Compound; Symmetry; Functional; Calculated SOC-corrected band gap [eV]
Mg2Rh3Ir3B4; Pm, monoclinic; r²SCAN; 0.00
SrAu6Ge3; R3; r²SCAN; 0.00
SbSe; C2/m, monoclinic; HSE06; 0.00
Rb2MnNp2Te6; C2/m, monoclinic; r²SCAN+rVV10; 0.07
BaPd2SbAs; I4/mmm, tetragonal; r²SCAN; 0.00
Rh5Ga4Sn; P4/mmm, tetragonal; r²SCAN; 0.00
Ni4IrPt4; I4/mmm, tetragonal; r²SCAN; 0.00
Ba3Pt2Ga9; Immm, orthorhombic; r²SCAN; 0.00